First-principles data

Q: What does r2SCAN on r2SCAN+rVV10 geometries give for a surface Ru atom (bonded to 9 Ru, and to C of the adsorbate; 1.2 Å below the adsorbate-free surface's top heavy atom; one of 2 alike) beside reacted GaMe3 (split into CH3Ga (on Ru) and 2 × CH3 (on Ru)) on (2×2)-O_hcp/Ru(0001) at θ_O = 0.25 (coverage 0.99 per nm²) (remark: other products may be lower)?
A: The Bader atomic charge q(Ru) in the electronic ground state is 0.14 e and the Bader charge of Ru with the core hole (hole charge included) is -0.20 e.